crystal	symmetry	theory	remark	result
Ge3N4 (10-10)/CuGaS2 (101)	-	r2SCAN+rVV10	-	work of separation 1.36 J/m²; shortest interatomic distance across the interface 1.87 angstrom; dipole-induced potential shift at the interface -0.537 eV
PbI2 (0001) [4H polytype]/TeO2 (100)	-	r2SCAN+rVV10	-	work of separation 0.216 J/m²; shortest interatomic distance across the interface 3.66 angstrom; dipole-induced potential shift at the interface -0.139 eV
AlN (11-20)/RbTmS2 (10-14)	-	r2SCAN+rVV10	-	work of separation 0.862 J/m²; shortest interatomic distance across the interface 2.31 angstrom; dipole-induced potential shift at the interface 1.08 eV
P21/c Pb2O3(100) on Pbam PbZrO3(100), fit 3	-	r2SCAN+rVV10 with HSE06 band edges	-	valence band offset (film relative to the substrate) -0.982 eV; conduction band offset (film relative to the substrate) -2.53 eV
ML phosphorene/Au (111)	-	r2SCAN+rVV10	-	unrelaxed work of separation W_sep 0.895 J/m²; height of the monolayer above the substrate surface 2.64 angstrom; work function Φ of the contact 5.27 eV; ΔE_vac on adding the sheet -0.531 eV
tetragonal Sr2BeSi2O7	P42/mnm	PBE0	-	electronic band gap at the PBE0 level 7.43 eV
RhSi contact on ZnS (001)	-	r2SCAN meta-GGA	-	interface energy per unit area 1.67 J/m²
Cmcm Nb2B3(010) on C2/c Ta2O5(111)	-	r2SCAN+rVV10 with HSE06 band edges	this method failed a lab check: a barrier's change between two metals on one substrate	n-type Schottky barrier 0.935 eV; p-type Schottky barrier 3.75 eV
trigonal La2O3 (0001)/TiO2 (110) (P42/mnm), coincidence cell 2	-	r2SCAN+rVV10	-	work of separation 1.59 J/m²; shortest interatomic distance across the interface 1.78 angstrom; dipole-induced potential shift at the interface -1.07 eV
PtCoO2 (0001)/GaP (111)A, coincidence cell 2	-	r2SCAN+rVV10	-	shortest interatomic distance across the interface 2.27 angstrom; dipole-induced potential shift at the interface 1.21 eV
NiAs on ZnS(110)	-	r2SCAN meta-GGA	-	interface energy per unit area 1.20 J/m²
NaSbO3/PbTi0.25Ge0.75O3 on SrHf0.25Ti0.75O3(001)	-	a dielectric-dependent hybrid + SOC	this method failed a lab check: barrier for electrons	conduction band offset (second layer relative to the first layer) 1.23 eV
P-3m1 MgCl2(0001) on Pna21 ZnSiN2(100)	-	r2SCAN+rVV10 with HSE06 band edges	-	valence band offset (film relative to the substrate) -2.04 eV; conduction band offset (film relative to the substrate) 0.0851 eV
P-3m1 CaO2H2(0001) on Pm-3m Mg3NF3(100)	-	r2SCAN+rVV10	-	work of separation 0.688 J/m²; shortest interatomic distance across the interface 1.68 angstrom; dipole-induced potential shift at the interface -1.73 eV
R-3 CaSnO3(10-14) on F-43m SiGe(110)	-	r2SCAN+rVV10	-	work of separation 2.09 J/m²; shortest interatomic distance across the interface 1.67 angstrom; dipole-induced potential shift at the interface -0.829 eV
ScZrVOs3	P4mm	r2SCAN meta-GGA	-	magnetic moment 0.0 μB per atom
LiF (100)/SnO (001)	-	r2SCAN+rVV10	-	work of separation 0.226 J/m²; shortest interatomic distance across the interface 3.36 angstrom; dipole-induced potential shift at the interface -0.207 eV
Ca2BeN2	I4/mmm	r2SCAN meta-GGA	-	shear elastic modulus 44 GPa; modulus of elasticity in tension 113 GPa
Pm-3m TaIr3(110) on F-43m BeTe(110)	-	r2SCAN+rVV10	-	shortest interatomic distance across the interface 2.16 angstrom; dipole-induced potential shift at the interface 0.693 eV
WC (10-11)/MgO2H2 (0001)	-	r2SCAN+rVV10	-	shortest interatomic distance across the interface 1.97 angstrom; dipole-induced potential shift at the interface 3.43 eV
trigonal Hf4Ta2AlC5	P-3m1	r2SCAN meta-GGA	-	cell volume per atom 13 A^3/atom
TiB2 (0001)/ScAl3 (111), coincidence cell 4	-	r2SCAN+rVV10	-	work of separation 4.76 J/m²; shortest interatomic distance across the interface 2.34 angstrom; work function of the film minus that of the substrate 2.05 eV
alpha-WB	I41/amd	r2SCAN meta-GGA	-	magnetic moment 0.0 μB per atom
SrS (100)/BaZrO3 (100)	-	r2SCAN+rVV10	-	work of separation 1.75 J/m²; shortest interatomic distance across the interface 2.60 angstrom; dipole-induced potential shift at the interface 0.453 eV
AlAs (110)/Si (110)	-	r2SCAN+rVV10	-	work of separation 2.56 J/m²; shortest interatomic distance across the interface 2.37 angstrom; dipole-induced potential shift at the interface -0.519 eV
Cu (111)/MgBr2 (0001)	-	r2SCAN+rVV10	this method failed a lab check: work of separation	work of separation 0.308 J/m²
cubic GaN (110)/Si3Ge (112) [diamond structure (110)]	-	r2SCAN+rVV10	-	work of separation 2.08 J/m²; shortest interatomic distance across the interface 1.80 angstrom; dipole-induced potential shift at the interface -0.739 eV
SrF2 (110)/ZnGa2Te4 (100)	-	r2SCAN+rVV10	-	work of separation 0.144 J/m²; shortest interatomic distance across the interface 3.08 angstrom; dipole-induced potential shift at the interface -0.0454 eV
AlF3 (01-12)/BeF2 (10-10) interface	-	r2SCAN+rVV10 with HSE06 band edges	-	valence band offset (film relative to the substrate) 0.160 eV; conduction band offset (film relative to the substrate) -0.159 eV
MgO (100) with a ZrTe2 (0001) overlayer	-	r2SCAN+rVV10 with HSE06 band edges	this method failed a lab check: a barrier's change between two metals on one substrate	n-type Schottky barrier 5.28 eV; p-type Schottky barrier 1.42 eV
LiBr (100)/BaMoO4 (001) interface	-	r2SCAN+rVV10 with HSE06 band edges	-	valence band offset (film relative to the substrate) 1.63 eV; conduction band offset (film relative to the substrate) 2.23 eV
orthorhombic SrPtIn2	Cmcm	r2SCAN meta-GGA	-	energy released on reaction with solid magnesium 0.48 eV per Mg atom; weight gain in the first step of magnesium uptake 4.7 %